formula & symmetry & method & remark & alloy formation enthalpy from the P$\bar{3}$m1 parent compounds H$_2$P$_2$ZrO$_6$ and H$_2$As$_2$ZrO$_6$ [meV per atom] \\
\hline
trigonal H$_2$AsPZrO$_6$ & P3m1 & HSE06+D3 & doubtful: the cell and its end members may not have kept one structure & 2.632 \\